crystal  symmetry  case  theory  remark  result
tetragonal TaRuRh2  P4/mmm  Rh(Ta)[0] defect, 32-atom supercell  r²SCAN  -  mean radial displacement of the defect's first coordination shell (positive outward) -0.026 Å; largest displacement magnitude among host-lattice atoms 0.031 Å
GeSi3C  R-3m  -  HISS  doubtful  calculated bandgap energy 0.3 eV
monoclinic TiTaSe4  C2/m  -  LDA  -  calculated bandgap energy 0.0 eV
tetragonal MoGeSi  P4/mmm  (110) slab, film thickness 4.6 Å  r²SCAN  -  vacuum work function 4.5 eV
hexagonal RuB  P-6m2  Ir(Ru) defect, 1 out of 18  r²SCAN  -  lattice parameter a 2.867 Å; lattice parameter c 2.840 Å; doped-site bond distance d_avg, averaged over the 6 nearest neighbours 2.202 Å; volume change per atom 0.303 %
rhombohedral Co2Pd3Ni2  R3m  -  LDA  -  density of states within about 0.4 eV of the Fermi energy 1.315 states/eV per atom; near-E_F spin polarization -59.88 %; maximum site-projected spin moment 1.861 μB
hexagonal Ba4Ta2O9  P63/m  S(O) defect (5-fold site), 1 out of 18  ωB97X  -  calculated max. energy gap near E_F 9.236 eV; calculated gap between the highest occupied and lowest unoccupied levels 9.236 eV
orthorhombic Sr3Cu2Ge3  Cmcm  (001) slab, film thickness 7.9 Å  AM05  doubtful: it includes the strain energy of another functional's geometry  specific surface energy 1.0 J/m2